DFT results

r2SCAN gives Fe$_{2}$SbTe (P$\bar{6}$m2) ([0001] axis strained uniaxially by +0.8%) a calculated E$_{g}$ of 0.00 eV. PBE0@PBE predicts that indium tantalate (InTaO$_{4}$) (Cmmm) has a calculated E$_{g}$ of 5.01 eV.